Calculated properties

[r²SCAN+rVV10] ordered Ta0.5Nb0.5S2 in P-6m2, #187: 5d-projected local density of states at the Fermi level per eV per tantalum atom = 0.92, 4d-projected local density of states at the Fermi level per eV per niobium atom = 0.97, 3p-projected local density of states at the Fermi level per eV per sulfur atom = 0.13
[r2SCAN] YNbRh2Bi2 in Pmn21: hole effective mass along the a axis = 0.33 m0, m_h* (∥ c) = 0.65 m0, hole eff. mass (b direction) = 16 m0
[r2SCAN] CaPdCuAl in R3m, #160: average volume per atom = 20 Å³/atom
[r²SCAN+rVV10] FeSe2 in Cmce, #64: average Fe Bader charge = 0.85 e, average Se Bader charge = -0.43 e
[r2SCAN] La2Pd6B in P-3m1: position of the reflectivity dip = 420 nm, minimum reflectance of the dip = 45 %
[HSE06] ReBr5 in P-1: calculated bandgap energy = 0.1 eV
[r2SCAN] CdTeF6 in R-3, #148: F 2p orbital occupancy per atom = 5.7, mean energy of the filled fluorine 2p states measured from the valence band edge = -3.94 eV
[r²SCAN+U] CaCrSi2O6 in C2/c, #15: m_e* = 4.70 m0